{"compound": "XA-type Mn₂FeAl", "system": "fixed Mn₂FeGa cell", "method": "HSE06", "remark": "doubtful", "lowest q = 0 optical phonon frequency ν_opt (minus sign if imaginary) [cm⁻¹]": 155.6}
{"compound": "Mg₄GeSn", "space_group": "R3̄m", "method": "r2SCAN", "a-axis length [angstrom]": 4.640, "lattice parameter c [angstrom]": 22.69, "crystal density [g/cm³]": 3.398, "mean NN distance [angstrom]": 2.796}
{"compound": "RbAgNa₂SeS", "space_group": "Imm2", "method": "PBEsol", "computed band gap E_g [eV]": 0.52}
{"compound": "Rb₄SiCN₄", "space_group": "C2/m", "method": "PET-MAD-S 1.6 (machine-learned potential)", "G_Hill [GPa]": 9.58, "E_VRH [GPa]": 25.32, "Poisson's ratio (Voigt–Reuss–Hill average)": 0.322, "polycrystalline longitudinal elastic wave velocity v_l [km/s]": 3.404, "v_t (polycrystal) [km/s]": 1.744, "Debye temperature derived from elastic moduli [K]": 204.2}
{"compound": "Pb3SnSTe3", "space_group": "R3m", "system": "+2% uniaxial strain along [0001]", "method": "LDA", "remark": "without LO-TO splitting", "highest Γ-point phonon frequency [cm⁻¹]": 187}
{"compound": "Al2In2PAs3", "space_group": "C2/m", "method": "PBEsol", "remark": "without LO-TO splitting", "highest Γ-point phonon frequency [cm⁻¹]": 261}
{"compound": "Mg2Zn4S5Te", "space_group": "P3", "method": "PET-MAD-S 1.6 (machine-learned potential)", "volume [Å^3/atom]": 22.0}
{"compound": "Cs₃RbI₄", "space_group": "Cmmm", "method": "PET-OMat-S (machine-learned potential)", "B_0 [GPa]": 8}